Simulation summary

MgY$_{2}$HfO$_{6}$ (R$\bar{3}$) by PBEsol -> mean atomic volume 12.4 Å³ per atom
ordered Cs$_{0.5}$K$_{0.5}$CaSb (P4mm), on the lattice of CsKCa2Bi2 by TPSS -> energy at which optical absorption first reaches 10 per micrometre 2.076 eV, power reflection coefficient at 589 nm 31.98 %, refractive index n (λ = 589 nm) 3.521, extinction coefficient at 589 nm 0.515, refractive index n (λ = 193 nm) 0.928, extinction coefficient at 193 nm 1.010
C20H17N3O3 (P1) by HSE06+D3(BJ) -> calculated bandgap 4.12 eV
Zr$_{3}$NiLiCuAl$_{3}$ (P$\bar{6}$2c) by r2SCAN -> mean atomic volume 16.6 Å³ per atom
CsLuCdS3 (Cmcm) by MACE-MPA-0 (machine-learned potential) (remark: without LO-TO splitting) -> top zone-centre optical mode 301 1/cm
MgPdNiIn (F$\bar{4}$3m) by r2SCAN-L -> DOS within ~0.2 eV of E$_{F}$ 0.500 states/eV per atom, avg. Fermi velocity v$_{F}$ 7.077 10⁵ m/s
MgScBi (P4/nmm) by SG4 (remark: without LO-TO splitting) -> top zone-centre optical mode 251 1/cm
TiNb$_{2}$Sn (P4$_{2}$/mmc) by HSE06 -> formation enthalpy -0.27 eV atom⁻¹